DFT results

Task: estimate the LAK + Landauer transport result for the Ru-doped Σ9 (221)[1$\bar{1}$0] symmetric tilt grain boundary in fcc Cu (sitting substitutionally on Cu positions, solute excess counted as 2.61 solute atoms per nm²) (remark: the same calculation in r2SCAN missed its lab check on pure metals' clean boundaries; the solute hardly binds there; the solute's site lies off the boundary plane; may not be converged).
Answer: specific resistance added to the clean boundary's 0.35 fΩ m², specific resistance 0.605 fΩ m², mean electron reflection probability 40.8 % and Landauer conductance per area 0.6741 ×10¹⁵ S/m²

Task: estimate the r²SCAN + Landauer transport result for Si at the (11-24)[1-100] symmetric tilt grain boundary in hcp Ru (interstitial, 1.55 solute atoms per nm²) (remark: this method missed its lab check on pure metals' clean boundaries; may not be converged).
Answer: specific resistance added to the clean boundary's -0.062 fΩ m², specific resistance 0.681 fΩ m², mean electron reflection probability 54.6 % and Landauer conductance per area 0.8011 ×10¹⁵ S/m²

Task: estimate the r²SCAN + Landauer transport result for Zn at the Σ9 symmetric tilt GB in bcc Mo with boundary plane (221) and tilt axis [1$\bar{1}$0] (sitting substitutionally on Mo positions, solute excess counted as 3.36 solute atoms per nm²) (remark: this method missed its lab check on pure metals' clean boundaries; may not be converged).
Answer: specific resistance added to the clean boundary's 0.156 fΩ m², specific resistance 1.05 fΩ m², mean electron reflection probability 55.7 % and Landauer conductance per area 0.5306 ×10¹⁵ S/m²

Q: What does LAK + Landauer transport give for the Al impurity in a Σ5(001) twist boundary of FCC Rh (sitting substitutionally on Rh positions, solute excess counted as 1.38 solute atoms per nm²) (remark: the same calculation in r2SCAN missed its lab check on pure metals' clean boundaries; may not be converged)?
A: The specific resistance added to the clean boundary's is 0.045 fΩ m², the specific resistance is 0.420 fΩ m², the mean electron reflection probability is 50.2 % and the Landauer conductance per area is 1.195 ×10¹⁵ S/m².